Computed values

Bi2AcLi2Cs [P-3m1] by HSE06 -> calculated direct band gap 1.22 eV, calculated E_g^SOC 0.51 eV, calculated SOC-corrected minimum direct gap 0.58 eV
Th2PON [P3m1] by r²SCAN -> calculated direct band gap 1.76 eV, calculated E_g^SOC 1.50 eV
ThCaLi2Cl8 [P-1] by HSE06 -> calculated direct band gap 5.76 eV, calculated E_g^SOC 5.65 eV, calculated SOC-corrected minimum direct gap 5.75 eV
ZrCu2Br6 [R-3] by HSE06 -> calculated direct band gap 2.77 eV, calculated E_g^SOC 2.52 eV
Ba2SnTe2Se2 [P21/m] by HSE06 -> calculated direct band gap 1.59 eV, calculated E_g^SOC 1.31 eV, calculated SOC-corrected minimum direct gap 1.47 eV
HfPbK2Te4 [P2/m] by HSE06 -> calculated direct band gap 0.96 eV, calculated E_g^SOC 0.71 eV, calculated SOC-corrected minimum direct gap 0.81 eV
SrNaRbCl4 [P21/m] by HSE06 -> calculated direct band gap 6.04 eV, calculated E_g^SOC 6.04 eV
BeLiBO3 [P-1] by HSE06 -> calculated direct band gap 8.30 eV, calculated E_g^SOC 8.15 eV